dielectric-dependent range-separated hybrid r2SCAN predicts that O adsorbed on free-standing single-layer 2H-MoS2 has an equilibrium charge state at midgap of 0.00 e and an only stable defect charge of 0.00 e. rev-vdW-DF2 gives Pt adsorbed on free-standing single-layer 2H-WSe2 an equilibrium charge state at midgap of 0.00 e.